| formula | symmetry | case | theory | result | measured |
|---|---|---|---|---|---|
| GeO2 | Fdd2, no. 43 | - | r2SCAN | G 23 GPa; elastic modulus (E) 54 GPa | GeO2 (amorphous): shear modulus = 18 GPa; GeO2 (amorphous, glass): Young's modulus = 43.3 GPa |
| LiAsF6·3H2O | P63mc | element: O, hole: whole | r2SCAN, with a whole hole | O K-edge energy at the first inflection point (full core hole) 536.0 eV; position of the first O K-edge XANES peak (full core hole) 537.4 eV; full-core-hole (FCH) O 1s photoabsorption cross section at the lowest-energy peak 3.109 Mb; position of the oxygen K-edge absorption maximum in the full core-hole (FCH) approximation 537.4 eV | - |